| crystal | space group | case | functional | computed energy gap [eV] | experiment |
|---|---|---|---|---|---|
| C<sub>5</sub>H<sub>12</sub>Cl<sub>2</sub>N<sub>4</sub>OZn | P-1 | - | r2SCAN+D3(BJ) | 4.76 | - |
| TaNb<sub>3</sub>C<sub>2</sub>N<sub>2</sub> | P3m1 | - | r2SCAN | 0.00 | - |
| Sn3Pb3C4Ge2 | Pmm2 | -3% uniaxial strain along [100] | HSE06 | 0.00 | - |
| silver pyrosilicate | P2/c | under uniaxial strain of +1.5% in the [010] direction | PBEsol | 0.22 | - |
| Hf2SnSiO8 | Cmm2 | - | LDA | 2.89 | - |
| Zr<sub>5</sub>Ru<sub>4</sub>In | P4/mmm | - | mBEEF | 0.00 | - |
| Y<sub>5</sub>HfN<sub>6</sub> | C2/m | at a pressure of 5 GPa | HSE06 | 0.00 | - |
| CO2 | P42/mnm | - | PBEsol | 6.77 | - |
| infinite-layer SrCuO<sub>2</sub> | P4/mmm | +1.5% uniaxial deformation along [001], cell otherwise fixed | PBEsol+SOC | 0.00 | unstrained SrCuO2 (phase not stated): optical gap = 1.8 eV |
| MgHf<sub>2</sub>O<sub>5</sub> | Cmcm | - | TM | 4.72 | - |
| Ca2PtRhSi2 | P21/m | +1.5% biaxial strain in the (001) plane, other dimensions held | PBEsol | 0.00 | - |
| Ba5As3 | P63/mcm | +4.5% biaxial strain in the (0001) plane | PBEsol | 0.00 | - |